Formula & Symmetry & Case & Theory & Remark & Result \\
\hline
gas-phase reaction TiCl2(NH2)2 → TiCl2(NH2) + NH2 & - & - & a collision-limit estimate on ωB97M(2)//PBE0-D3(BJ) & not checked against measurements & upper bound on log10(k∞/s⁻¹) at 200 °C -19.4; upper bound on log10(k∞/s⁻¹) at 300 °C -12.9; upper bound on log10(k∞/s⁻¹) at 400 °C -8.4 \\
Si$_{40}$O$_{40}$N$_{18}$C$_{10}$H$_{14}$ model of amorphous SiOCN with 11 at.% hydrogen & - & one Xe atom & transition-state theory on r²SCAN on r²SCAN+rVV10 geometries & not checked against measurements; the glass is a bond-switching model; uncertain by an order of magnitude or more; a real film may be far more permeable & log10 permeability in mol/(m s Pa) at 200 °C (dilute-gas limit, median of 5 cells) -44.4; log10 permeability in mol/(m s Pa) at 400 °C (dilute-gas limit, median of 5 cells) -35.6 \\
threefold-coordinated Si atom bonded to two O and one Si near the interface of SiO$_{2}$ on Si$_{0.75}$Ge$_{0.25}$(110) strained to the in-plane lattice constant of Si & - & 1.4 Å into the amorphous SiO2 from interface 1, total charge 0, reaction: Si-H → bare Si + H on a nearby anion & RPBE + transition-state theory with a kT/h prefactor & one path at one site in one model; the same calculation in HSE06 missed its lab check & base-10 logarithm of the zero-point-corrected forward rate in s⁻¹ at 125 °C -25.4; base-10 logarithm of the zero-point-corrected forward rate in s⁻¹ at 400 °C -9.5; zero-point-corrected log10 of the reverse reaction rate in s⁻¹ at 125 °C 4.0; zero-point-corrected log10 of the reverse reaction rate in s⁻¹ at 400 °C 7.9 \\
gaseous Ru(PF3)2⁺ & - & doublet, cation of: bis(trifluorophosphine)ruthenium & ωB97X-D3(BJ) & - & Ru–P interatomic distance (central atom to ligand) 2.147 Å; P–Ru–P angle 89 ° \\
a-Ta$_{2}$O$_{5}$ with chemisorbed Ru(CO)$_{3}$(tmm·H) (OH: 4.7 nm⁻², bound through O, formed from Ru(tmm)(CO)$_{3}$ + O-H*) & - & reaction Ru(CO)3(tmm·H)* + H2 → RuH(CO)3* + tmm·H2, 1.27 nm² supercell, gas pressure 10 Pa & transition-state theory on ωB97M-V//r²SCAN+rVV10 & not checked against measurements; one patch of a glass that a learned potential made; the slab has a lower form; with estimated vibrations & decadic logarithm of the rate coefficient in s⁻¹ for reaction out of the adsorbed state at 250 °C -5.6 \\
MgO & Fm-3m & As on Mg's site, charge +3, no free-carrier scattering, 1e20 defects/cm³ & r²SCAN + T-matrix and Boltzmann transport & this method missed its lab check on dopants that give free carriers; the defect's scattering is probably a little low & lattice thermal conductivity at 300 K with defect scattering from force-constant changes only 43.3 W/(m K) \\
alpha-aluminium oxide & R$\bar{3}$c, no. 167 & Ce on the Al site, direction-averaged, defect charge +1, carrier-phonon scattering not included & PBEsol (partly with r²SCAN force constants) + T-matrix and Boltzmann transport & the same calculation in r2SCAN missed its lab check on dopants that give free carriers; the defect's scattering is probably a little low; may not be converged in the phonon mesh & critical defect density n$_{c}$ for a 10% loss of lattice thermal conductivity (LTC) at 300 K 1.4e+19 cm^-3; critical defect density n$_{c}$ for a 50% loss of lattice thermal conductivity (LTC) at 300 K 2.4e+20 cm^-3 \\
gas-phase dissociative ionization e⁻ + SnH3(NHMe) → SnH3⁺ + NHMe + 2 e⁻ & - & - & CCSD(T)//ωB97X-D3(BJ) & not checked against measurements & 0 K thermochemical limit for the reaction 10.48 eV \\
Ni/Si-terminated NiSi(010) with one Ni atom 3.3 Å below the surface replaced by P & - & axis convention b < a < c & rev-vdW-DF2 & this method missed its lab check on pure metals & reaction energy for substituting P for Ni, consuming PH$_{3}$(g) and releasing 3/2 H$_{2}$(g) and ferromagnetic Ni(s) 2.44 eV; ΔE$_{seg}$ (this site minus the equivalent site at 5.0 Å depth) -0.16 eV \\
HCN adsorbed on silanol-terminated α-cristobalite SiO$_{2}$(101), 4.9 single (non-geminal) silanols per nm² & - & undissociated, 0.61 molecules/nm² & RPBE-D3//r²SCAN+rVV10 & the same calculation in r2SCAN+rVV10 missed its lab check & adsorption energy, negative when adsorption is favourable -0.51 eV \\
amorphous HfO2 and amorphous SiO2 between TiN(001) electrodes with 1.7 more O per nm² & - & Ti atom (bonded to 1 F at 1.98 Å and 5 N at 2.03 to 2.22 Å; bonded to the added F; in the electrode's outer plane against the amorphous HfO2) at interstitial F (1.8 Å into the amorphous HfO2 from the electrode's outer plane) in a stack & r²SCAN ΔSCF & atoms' shifts narrowly missed their lab check; one small model of the interface; includes a wider rearrangement of the stack & BE(Ti 2p3/2) from the Fermi level after calibration against a single measured line 455.35 eV; Ti 2p core-level shift relative to the mean binding energy inside the defect-free electrode 0.22 eV \\
SnO2 (P42/mnm) with W on 6.25% of the Sn sites (1.7×10²¹ cm⁻³) & - & periodic array of neutral dopants, at the undoped r2SCAN lattice, no spin-orbit coupling & HSE06 on r²SCAN geometries & not checked against measurements; dopant states pin the Fermi level, so the carrier count is an estimate & Fermi level position above the CBM 0.621 eV \\
NH$_{2}$/NH-terminated amorphous Si$_{3}$N$_{4}$ (4.3 NH$_{2}$/nm², 4.3 NH/nm²) & - & reaction N-H* + SiMe2(nBu)(NMe2) → N-SiMe2(nBu)* + HNMe2 (SiMe2(nBu)(NMe2) = butyl(dimethylamino)dimethylsilane), slab cell with a surface area of 2.33 nm² & r²SCAN+rVV10 & not checked against measurements; its edge-sharing tetrahedra may be unusually reactive; one patch of a glass that a learned potential made; the slab has a lower form & E(adsorbed products) − E(separated reactants) -1.04 eV; E(separated products) − E(separated reactants) -0.59 eV; energy required to desorb the gaseous product 0.45 eV \\
wurtzite Al0.83Sc0.17N with La on 8.33% of the cation sites & - & stress-free, one quasi-random Al36Sc8La4N48 cell & hybrid DFT (HSE06) & the same calculation in r2SCAN+rVV10 missed its lab check & in-plane optical dielectric constant (perpendicular to c) 4.85; high-frequency dielectric constant parallel to the c axis 4.99 \\
amorphous Ga-Zn oxide (Ga:Zn = 2:1) & - & O atom (neighbours Ga at 1.85 Å (which has 5 O), Ga at 1.90 Å (4 O), Ga at 1.93 Å (3 O); 3.27 Å from the defect) at an O vacancy (charge +1; the missing O was bonded to 3 Ga; nearest metals Ga at 1.7 Å, Ga at 2.4 Å, Zn at 3.3 Å, Zn at 3.4 Å and Ga at 3.5 Å) & DFT (r2SCAN) & not checked against measurements; a learned potential made the glass; this form is never the stable one in HSE06 & ¹⁷O Fermi contact term -63.9 MHz; smallest-magnitude principal value of the ¹⁷O hyperfine tensor -53.2 MHz; intermediate-magnitude principal value of the ¹⁷O hyperfine tensor -53.3 MHz; ¹⁷O hyperfine tensor eigenvalue of greatest magnitude -85.2 MHz \\
clean amorphous InGaZnO$_{4}$ surface & - & N atom (in C6H18N3Ti; bonded to 2 C and Ti, and to Zn of the surface; one of 2 alike) of reacted Ti(NMe2)4 (split into C6H18N3Ti (on O and Zn) and C2H6N (on Ga)), adsorption density 0.86 nm⁻² & r²SCAN ΔSCF on r²SCAN+rVV10 geometries & its lab check passed, but had no case like this; one small patch, and a learned potential made the glass; other products may be lower & binding energy E$_{b}$ of the nitrogen 1s level with respect to the vacuum level of the surface without adsorbates (calibrated to one measured line) 404.69 eV \\